[RPBE//rev-vdW-DF2] the reaction Si3H8* → SiH3SiHSiH3* + H* on Si-terminated TaSi2(10-12) precovered with 7.9 CH3 per nm², 1.53 nm² cell (remark: the layer has a lower arrangement that the search missed; the saddle has no imaginary mode on a rigid slab; the surface itself rearranges; counts from the reactant's rearranged layer; the top may be too high, as its layer is in a higher form than the reactant's; the saddle is mainly another motion than the bond's breaking; it binds differently on the clean surface; further bonds break past the saddle): ΔETS relative to the clean surface (gas-phase reference for both) = 3.03 eV
[DD-r²SCAN] ferroelectric orthorhombic HfO₂, C-on-O substitution, 4-coordinate O site, mean O–Hf bond length 2.18 Å, spin-only moments 1 μB (charge -1) and 0 μB (charge -2): charge-state transition level (2−/−) referenced to the VBM = 3.59 eV, charge-state transition level (2−/−) under the CBM = 3.29 eV
[G0W0@ωB97X-D3(BJ)//ωB97X-D3(BJ)] gaseous BMe2Ph, name: dimethyl(phenyl)borane (remark: not checked against measurements): ionization energy of occupied level 15, counted from the highest, degenerate levels grouped = 21.9 eV, ionization energy of occupied level 16, counted from the highest, degenerate levels grouped = 22.7 eV, ionization energy of occupied level 17, counted from the highest, degenerate levels grouped = 23.5 eV, ionization energy of occupied level 18, counted from the highest, degenerate levels grouped = 26.3 eV
[transition-state theory on r²SCAN+rVV10] amorphous Hf2Si2O5N2, one H2 molecule (remark: not checked against measurements; a learned potential made the glass; uncertain by an order of magnitude or more; a real film may be far more permeable; in some cells what the saddle joins is unconfirmed, or the barrier is only a lower bound for its path): median log10 gas permeability over 5 cells (mol·m⁻¹·s⁻¹·Pa⁻¹, dilute limit, 25 °C) = -32.4, median log10 gas permeability over 5 cells (mol·m⁻¹·s⁻¹·Pa⁻¹, dilute limit, 200 °C) = -25.4, median log10 gas permeability over 5 cells (mol·m⁻¹·s⁻¹·Pa⁻¹, dilute limit, 400 °C) = -21.9, median log10 gas permeability over 5 cells (mol·m⁻¹·s⁻¹·Pa⁻¹, dilute limit, 900 °C) = -18.3
[HSE06] diamond cubic Si, Rh at an interstitial site, charge +1, spin 1, about Td symmetry, nucleus: Si with 4 Si at 2.36 Å, 6.08 Å from the atom with the most spin, mean of 24 alike: Voronoi spin population of the atom = 0.005 electrons, site-projected net spin of p character (PAW sphere) = 0.002 electrons
[r²SCAN+rVV10] (001)-oriented anatase TiO₂ after surface hydroxylation (4.7 × 10¹⁴ terminal OH groups/cm²), C atom (in C2H6Ga; bonded to 3 H and Ga; one of 2 alike) of the adsorbed product of the step O-H* + GaMe3 → O-GaMe2* + CH4, surface concentration Γ = 0.78 nm⁻² (remark: the real surface's full reconstruction is left out; the product may have lower forms): C-H bond distance = 1.09 Å, C-Ga bond distance = 1.95 Å, height along the surface normal, measured from the adsorbate-free slab's topmost heavy atom = 2.2 Å
[r2SCAN] P diffusion along the Σ11 [1-10] symmetric tilt boundary with a (113) boundary plane in fcc Cu (remark: this method missed its lab check): segregation energy, E_seg, with respect to the most stable bulk site in Cu (negative for attraction) = -0.24 eV
[HSE06] MgO (Fm-3m), Al on Mg's site next to a vacancy of Mg, charge +1, spin 1, about C2v symmetry, nucleus: Mg with 6 O at 2.05 to 2.14 Å, 2.14 Å from the atom with the most spin, mean of 4 alike (remark: the isotropic part lacks core polarization): isotropic part of the ²⁵Mg hyperfine tensor = 1.07 MHz, axial component b of the ²⁵Mg hyperfine tensor (A∥ = A_iso + 2b) = -0.11 MHz
[r2SCAN] Hf (P63/mmc), Ge on Hf's site at the I2 stacking fault on (0001): nearest-neighbour distance of Ge at the site closest to the fault plane = 3.08 Å, shortest interatomic distance to Ge at a site far from the fault = 3.066 Å, defect relaxation volume away from the fault, in the bulk-like region = -9.6 Å³
[HISS] wurtzite GaN (P6₃mc), Fe–Sn defect pair (Fe_Ga–Sn_Ga), overall spin moment 5 μB when the defect charge is +1, 4 μB when it is 0, metastable arrangement when it is 0 (remark: such barriers missed their lab check, and real ones can be far lower): height of the crossing point above the initial-state minimum in the configuration coordinate diagram, electron capture at q = +1 = 0.64 eV, Marcus barrier for conduction-band electron capture by the +1 charge state = 0.55 eV, classical hole capture barrier at charge 0 from the configuration coordinate diagram = 1.11 eV, Marcus barrier for valence-band hole capture by the 0 charge state = 1.14 eV
[HSE06 on r²SCAN geometries] indium gallium oxide (amorphous, 3 In per 1 Ga), O atom (bonded to 2 In and 1 Ga; 3.73 Å from the defect) at an O vacancy (charge 0; the missing O was bonded to 4 In; nearest metals In at 1.8 Å, In at 2.0 Å, In at 2.4 Å, In at 2.6 Å and In at 3.3 Å) (remark: such values missed their lab check; a learned potential made the glass; it may ionize in a larger cell): ¹⁷O quadrupole coupling C_Q (eQV_zz/h) = 5.48 MHz
[r2SCAN] corundum (Al₂O₃), C–Mg defect pair (C_O–Mg_Al), charge 0, C1 symmetry, atom: the defect's C, with 1 O and 3 Al as neighbours: Einstein wavenumber ν̃_E in the stiffest direction with the remaining atoms held fixed = 852 cm^-1, single-atom vibrational frequency along the axis of intermediate stiffness with all other atoms frozen = 588 cm^-1, Einstein-oscillator wavenumber ν̃_E for one atom vibrating along its axis of smallest force constant in an otherwise rigid lattice = 513 cm^-1
[HISS] Al vacancy near the interface of SiO₂ on polar Al₀.₂₅Ga₀.₇₅N surfaces, 0.6 Å into the Al0.25Ga0.75N from interface 1, the metal face, (0001), of Al0.25Ga0.75N against SiO2, at a site bonded to 3 N + 1 O (remark: one site in one model; includes a wider rearrangement of the stack; a broken-symmetry spin state; the same calculation in HSE06 missed its lab check): effective correlation energy U for defect charge q = +1 = -0.13 eV, effective correlation energy U for defect charge q = 0 = -0.17 eV
[HSE06 on r²SCAN geometries] indium gallium oxide (amorphous, 1 In per 5 Ga), Ga atom (bonded to 5 O; 2.74 Å from the defect) at interstitial H (charge +1; as a hydroxyl; nearest metals Ga at 2.3 Å, Ga at 2.5 Å, Ga at 2.7 Å, In at 2.9 Å and In at 3.1 Å) (remark: such values missed their lab check; a learned potential made the glass): NQCC C_Q for Ga-71 = 12.7 MHz
[r2SCAN] amorphous In-Ga-Zn oxide (In:Ga:Zn = 5:1:3), O atom (bonded to 3 In and 1 Zn; 2.88 Å from the defect) at an O vacancy (charge +2; the missing O was bonded to 2 In and 2 Zn; nearest metals Zn at 2.4 Å, In at 2.6 Å, Zn at 2.6 Å, In at 2.7 Å and In at 3.3 Å) (remark: such values missed their lab check; a learned potential made the glass; includes a lasting rearrangement of the glass): ¹⁷O quadrupole coupling C_Q (eQV_zz/h) = -2.27 MHz, EFG asymmetry parameter η = 0.68
[binary-encounter-Bethe (BEB) theory on Hartree-Fock orbitals with an ωB97M-V threshold] gaseous RhOCl, name: chlorooxorhodium (remark: not checked against measurements; its ionization threshold is unsure): Maxwellian-averaged ionization rate coefficient at an electron temperature of 2 eV = 1.6e-16 m³/s, Maxwellian-averaged ionization rate coefficient at an electron temperature of 3 eV = 1.5e-15 m³/s
[HSE06 on r²SCAN geometries] non-crystalline In–Ga–Zn oxide with [In]:[Ga]:[Zn] = 2:1:3, In atom (bonded to 4 O at 2.01 to 2.14 Å), no defects, quench #6 (remark: such values missed their lab check, which had only other elements; a learned potential made the glass): ¹¹⁵In nuclear quadrupole coupling constant (C_Q) = 368 MHz
[transition-state theory with Eckart tunneling on ωB97M-V//ωB97X-D3(BJ) (ωB97X-V for some structures)] gas-phase silylation Ni(tmeda)Cl2 + SiHCl3 → Ni(SiCl3)(tmeda)Cl + HCl, tmeda: tetramethylethylenediamine (remark: not checked against measurements): log10 of the ratio of reaction rate to collision rate at 100 °C in the high-pressure limit = -24.0, log10 of the ratio of reaction rate to collision rate at 200 °C in the high-pressure limit = -20.2, log10 of the ratio of reaction rate to collision rate at 300 °C in the high-pressure limit = -17.8, log10 of the ratio of reaction rate to collision rate at 400 °C in the high-pressure limit = -16.0
[B3LYP-D4/C-PCM with 12 explicit outer waters] Ru(C₃H₃O₄)(H₂O)₄⁺ (aq), octahedral, singlet, ligand bound by 2 carboxyl O, protonated at carboxyl O; ligand, in any protonation state: malonate: ⟨r(Ru–O_carboxyl)⟩ = 2.085 Å, average Ru–O distance to the coordinated water molecules = 2.153 Å, total number of HBs donated to the outer solvating waters = 9, nHB accepted from outer-shell waters = 5
[CCSD(T)//ωB97X-D3(BJ)] gas-phase dissociative electron attachment e⁻ + InMe(Me-amd) → InMe⁻ + Me-amd, Me-amd: N,N'-dimethylacetamidinato (remark: not checked against measurements): thermodynamic energy threshold E_thr at 0 K = 1.83 eV
[r²SCAN on r²SCAN+rVV10 geometries] La₂O₃(0001) (hexagonal, hydroxylated, 10.0 OH/nm²), O atom (in C7H12NOZr; bonded to H and Zr; accepting 2 H bonds from O) of the adsorbed product of the step O-Zr(C5H5)(NMe2)2* + H2O → O-Zr(C5H5)(NMe2)(OH)* + HNMe2 (earlier: ZrCp(NMe2)3 binds at O-H and loses NMe2 as HNMe2), surface concentration Γ = 0.83 nm⁻² (remark: one of several forms of this termination; the surface is metastable, as it has a lower form; the product may have lower forms; a little less sure, as it converged slowly): Bader charge on O in the core-hole state, including the charge of the hole = -0.84 e, number of electrons gained by the adsorbate on core-hole formation from Bader analysis, which overestimates the charge transfer = 0.18
[HSE06] argutite (GeO₂), Cd-on-Ge substitution, spin-polarized, total moment 2 μB at charge state 0 and 1 μB at charge state -1 (remark: such energies were too low in their lab check): vertical optical emission energy, conduction band to defect, charge 0 before capture = 2.33 eV, vertical photoionization energy for electron emission from charge state -1 = 3.73 eV, vertical photoionization energy for hole emission from charge state 0 = 1.45 eV
[finite-field PBEsol] H/4H-SiC(0001) (1 ML, Si on-top sites), those unreacted Si-H bonds that were held in place (7 per cell) around the step Si-H* + Hf(NMe2)4 → Si-Hf(NMe2)3* + HNMe2, supercell cross-section 1.0 nm² (remark: not checked against measurements; each bond is taken as a local mode): sum of the infrared intensities of their stretching vibrations before the step, for light polarized along the surface normal = 87 km/mol
[RPBE//rev-vdW-DF2] H₂O* → OH* + H* on Cp-precovered Rh(211) (1.7 Cp/nm²), cell cross-section 1.78 nm^2 (remark: the search may have missed a lower arrangement of the layer): activation barrier relative to the adsorbed reactant = 0.80 eV, activation barrier for the back reaction starting from separately adsorbed products = 1.25 eV